Within DFT (r2SCAN), In2Al3N3P2 [R3m] (on the lattice of Ga2Al3N3P2) is found to have a density of states within about 0.2 eV of the Fermi level of 0.092 states/eV per atom. Within hybrid DFT (HSE06), RhPd5 [P4/mmm] is found to have a density of states within about 0.2 eV of the Fermi level of 1.032 states/eV per atom. Within DFT (r2SCAN), BaCu4As2 [Cmmm] (+1.2% (100) biaxial strain) is found to have a density of states within about 0.2 eV of the Fermi level of 0.364 states/eV per atom and a mean in-plane stress, positive in tension of 1.570 GPa. Within DFT (PBEsol), GaAl3N3As [P3m1] (-2.4% (0001) biaxial strain) is found to have a density of states within about 0.2 eV of the Fermi level of 0.234 states/eV per atom and a mean in-plane stress, positive in tension of -4.925 GPa. PrAuSn [P63mc] was studied in PBEsol+SOC, where its density of states within about 0.2 eV of the Fermi level equals 2.399 states/eV per atom, its largest spin moment on one atom equals 1.941 μB and its largest orbital moment on one atom, in size equals 1.782 μB. Mg3Sc4Rh [P4/mmm] was studied in optB88-vdW, where its density of states within about 0.2 eV of the Fermi level equals 1.017 states/eV per atom and its largest spin moment on one atom equals 0.000 μB. NiSi [P4/nmm] (on the lattice of PdSi) was studied in DFT-LDA, where its density of states within about 0.2 eV of the Fermi level equals 0.383 states/eV per atom and its mean Fermi velocity equals 5.167 10⁵ m/s. IrNiGe4 [P4/mmm] was studied in LDA (VWN), where its density of states within about 0.2 eV of the Fermi level equals 0.313 states/eV per atom. Within DFT (r2SCAN), TaCuGe [P63/mmc] is found to have a density of states within about 0.2 eV of the Fermi level of 0.656 states/eV per atom, a Drude plasma energy (mean over directions) of 4.280 eV, a Drude plasma energy (in the basal plane) of 3.506 eV, a Drude plasma energy (along c) of 5.511 eV, a resistivity times mean free path, ρλ (mean over directions) of 12.09 10⁻¹⁶ Ω m² and a resistivity times mean free path, ρλ (in the basal plane) of 15.04 10⁻¹⁶ Ω m². Within DFT (r2SCAN), PtPdCu6 [P4/mmm] is found to have a density of states within about 0.2 eV of the Fermi level of 0.383 states/eV per atom. Cu3MoAs2 [P-4m2] was studied in DFT (PBEsol), where its density of states within about 0.2 eV of the Fermi level equals 0.329 states/eV per atom, its shear modulus (Hill average) equals 35.45 GPa, its Young's modulus (Hill average) equals 98.34 GPa, its elastic constant C11 equals 181.3 GPa, its elastic constant C12 equals 113.9 GPa and its elastic constant C13 equals 115.8 GPa. Sc3Sb2Se [Immm] (-1.2% [100] uniaxial strain) was studied in WC, where its density of states within about 0.2 eV of the Fermi level equals 0.388 states/eV per atom. Within HISS+SOC, NbRuCu [P63/mmc] is found to have a density of states within about 0.2 eV of the Fermi level of 0.447 states/eV per atom. ordered Ba0.5Sr1.5Zn [P4mm] (+1% [001] uniaxial strain) was studied in DFT (r2SCAN), where its density of states within about 0.2 eV of the Fermi level equals 0.822 states/eV per atom, its energy relative to the unstrained cell equals 0.411 meV/atom and its uniaxial stress, positive in tension equals 0.306 GPa. ordered In0.5Al0.5Bi [Pmmn] (cell parameters taken from InAlSb2) was studied in DFT (r2SCAN), where its density of states within about 0.2 eV of the Fermi level equals 0.375 states/eV per atom. Mo4WRu3 [P4/mmm] was studied in hybrid DFT (HSE06), where its density of states within about 0.2 eV of the Fermi level equals 0.871 states/eV per atom. YAu2Tl [Fm-3m] was studied in DFT-LDA, where its density of states within about 0.2 eV of the Fermi level equals 0.395 states/eV per atom and its mean Fermi velocity equals 8.992 10⁵ m/s. TiCu2Sn [I4/mmm] was studied in HISS, where its density of states within about 0.2 eV of the Fermi level equals 0.426 states/eV per atom and its mean Fermi velocity equals 5.349 10⁵ m/s. Within TM, SrMg2Ag3 [P6/mmm] is found to have a density of states within about 0.2 eV of the Fermi level of 0.405 states/eV per atom. Within optB88-vdW, TiNbGe [Pmmn] (cell parameters taken from TiMoGe) is found to have a density of states within about 0.2 eV of the Fermi level of 0.740 states/eV per atom. Within DFT (r2SCAN), TiCu2Ni2 [I4/mmm] is found to have a density of states within about 0.2 eV of the Fermi level of 0.786 states/eV per atom, a spin polarisation near the Fermi level of 24.63 % and a largest spin moment on one atom of 0.254 μB. Bi3PS2 [Immm] was studied in MS1, where its density of states within about 0.2 eV of the Fermi level equals 0.437 states/eV per atom. Within hybrid DFT (HSE06), ordered Mo0.375W0.625 [Pmm2] is found to have a density of states within about 0.2 eV of the Fermi level of 0.315 states/eV per atom. GeSiC [P3m1] was studied in hybrid DFT (HSE06), where its density of states within about 0.2 eV of the Fermi level equals 0.152 states/eV per atom. Within DFT (PBEsol), TiRu2CN2 [P-3m1] is found to have a density of states within about 0.2 eV of the Fermi level of 0.661 states/eV per atom, a shear modulus (Hill average) of 96.90 GPa, a Young's modulus (Hill average) of 262.1 GPa, an elastic constant C11 of 436.0 GPa, an elastic constant C12 of 289.5 GPa and an elastic constant C13 of 227.5 GPa. Ti2TaSi3 [Pmmm] was studied in DFT (PBEsol), where its density of states within about 0.2 eV of the Fermi level equals 0.640 states/eV per atom and its resistivity times mean free path, ρλ (mean over directions) equals 8.160 10⁻¹⁶ Ω m². TeS3 [R-3c] was studied in TM, where its density of states within about 0.2 eV of the Fermi level equals 0.442 states/eV per atom. Within DFT (r2SCAN), ScInBiO2 [I4mm] (+2.4% (001) biaxial strain) is found to have a density of states within about 0.2 eV of the Fermi level of 0.209 states/eV per atom, an energy relative to the unstrained cell of 12.34 meV/atom and a mean in-plane stress, positive in tension of 4.284 GPa. Ta3Ir5 [Amm2] (external pressure of 6 GPa) was studied in DFT (PBEsol), where its density of states within about 0.2 eV of the Fermi level equals 0.547 states/eV per atom. Within DFT (PBEsol), CaSn2As [P4/mmm] is found to have a density of states within about 0.2 eV of the Fermi level of 0.493 states/eV per atom. Within hybrid DFT (HSE06), PdNiGe [P4/nmm] (+0.75% (110) biaxial strain) is found to have a density of states within about 0.2 eV of the Fermi level of 0.134 states/eV per atom, an energy relative to the unstrained cell of 1.549 meV/atom and a mean in-plane stress, positive in tension of 2.446 GPa. Within DFT (PBEsol), WTi2Si6 [C222] (on the lattice of WMo2Si6) is found to have a density of states within about 0.2 eV of the Fermi level of 0.293 states/eV per atom.